Calculated properties

| compound | space group | functional | result |
|---|---|---|---|
| Sc3P2S | Immm | r2SCAN | first-neighbor distance r(Sc–P) 2.61 angstrom; first-neighbor distance r(Sc–S) 2.64 angstrom |
| PSI | P212121 | r2SCAN+rVV10 | first-neighbor distance r(P–S) 2.12 angstrom; first-neighbor distance r(P–I) 2.51 angstrom |
| Hf3Zr3ZnBi2 | P-62m, #189 | r2SCAN | first-neighbor distance r(Hf–Zn) 2.66 angstrom; first-neighbor distance r(Hf–Bi) 3.02 angstrom; first-neighbor distance r(Zr–Zn) 3.05 angstrom |
| RaGdAuSe3 | Cmcm, #63 | r2SCAN+rVV10 | first-neighbor distance r(Au–Se) 2.59 angstrom; first-neighbor distance r(Gd–Se) 2.89 angstrom; first-neighbor distance r(Ra–Se) 3.31 angstrom |
| BaNi8As4 | I4/m, #87 | r2SCAN | first-neighbor distance r(Ni–As) 2.27 angstrom; first-neighbor distance r(Ba–As) 3.38 angstrom |
| Cs5Bi2At | I4/mcm, #140 | r2SCAN+rVV10 | minimum Bi–Bi interatomic distance 3.14 angstrom; first-neighbor distance r(Cs–Bi) 3.81 angstrom; first-neighbor distance r(Cs–At) 4.03 angstrom |
| Pu4PI5 | C2/m, #12 | r2SCAN+rVV10 | first-neighbor distance r(Pu–P) 2.81 angstrom; first-neighbor distance r(Pu–I) 3.17 angstrom |
| Ca4La2Sb3O2 | I4/mmm, #139 | r2SCAN+rVV10 | first-neighbor distance r(La–O) 2.36 angstrom; first-neighbor distance r(Ca–O) 2.40 angstrom; first-neighbor distance r(Ca–Sb) 3.15 angstrom; first-neighbor distance r(La–Sb) 3.36 angstrom |
| CaCuAuGe2 | I-4m2 | r2SCAN | minimum Ge–Ge interatomic distance 2.45 angstrom; first-neighbor distance r(Au–Ge) 2.54 angstrom; first-neighbor distance r(Cu–Ge) 2.54 angstrom; first-neighbor distance r(Ca–Ge) 3.25 angstrom |
| Mg2PdIn | P63/mmc, #194 | r2SCAN | first-neighbor distance r(Pd–In) 2.68 angstrom; first-neighbor distance r(Mg–Pd) 2.78 angstrom |
| LaPdPtIn | P-6m2, #187 | r2SCAN | first-neighbor distance r(Pt–In) 2.76 angstrom; first-neighbor distance r(Pd–In) 2.80 angstrom; first-neighbor distance r(La–Pt) 3.04 angstrom; first-neighbor distance r(La–Pd) 3.11 angstrom |
| La2Ir2AsPO2 | P4mm | r2SCAN | first-neighbor distance r(Ir–P) 2.35 angstrom; first-neighbor distance r(La–O) 2.36 angstrom; first-neighbor distance r(Ir–As) 2.49 angstrom |
| K2Mn3Se4 | Ibam, #72 | r2SCAN+rVV10 | first-neighbor distance r(Mn–Se) 2.51 angstrom; first-neighbor distance r(K–Se) 3.43 angstrom |
| Nd4N2S3 | C2/m, #12 | r2SCAN | first-neighbor distance r(Nd–N) 2.24 angstrom; first-neighbor distance r(Nd–S) 2.83 angstrom |
| PaCu4Ag | F-43m | r2SCAN | minimum Cu–Cu interatomic distance 2.48 angstrom; first-neighbor distance r(Cu–Ag) 2.94 angstrom; first-neighbor distance r(Pa–Cu) 2.95 angstrom |
| ErPSe4 | P-1, #2 | r2SCAN+rVV10 | first-neighbor distance r(P–Se) 2.16 angstrom; first-neighbor distance r(Er–Se) 2.81 angstrom |